DFT results

Calculations on SrSn₄Se₅ (Immm, #71) with rev-vdW-DF2 (remark: doubtful: it includes the strain energy of another functional's geometry) yield a formation energy of -0.8 eV per atom. Calculations on Ti₃Pt₂Au (P4/mmm, #123) with revTPSS (remark: doubtful: it includes the strain energy of another functional's geometry) yield a formation energy of -0.6 eV per atom. With AM05, we obtain for Fe₂Ga₂Ge (P3̄m1, #164) (remark: not the ground state) a formation energy of -0.2 eV per atom. Calculations on Tl₂GeSeTe (P2₁/m, #11) with PBEsol yield a formation energy of -0.2 eV per atom. Calculations on TiRu3C (Pm-3m) with LAK yield a formation energy of -0.3 eV per atom. Calculations on NiAuCu₂ (R3m, #160) with AM05 (remark: doubtful: it includes the strain energy of another functional's geometry) yield a formation energy of 0.1 eV per atom. Calculations on Ti3Cu (Immm) with r2SCAN yield a formation energy of 0.0 eV per atom. Calculations on HgPb₂Cl₄ (C2/m, #12) with HSE06 yield a formation energy of -1.0 eV per atom. Calculations on Ca₂Sc₂Si₂O (I4/mmm, #139) with r2SCAN yield a formation energy of -1.5 eV per atom. Calculations on Ru₅Ni (P4/mmm, #123) with r²SCAN-L (remark: doubtful: it includes the strain energy of another functional's geometry) yield a formation energy of 0.1 eV per atom. With MACE-MPA-0 (machine-learned potential), we obtain for Hf₄Au₄InGa₃ (P4̄3m, #215) a formation energy of -0.4 eV per atom. With PET-OMAD-S (machine-learned potential), we obtain for Ca₂BN₂Br (R3̄m, #166) a formation energy of -1.5 eV per atom.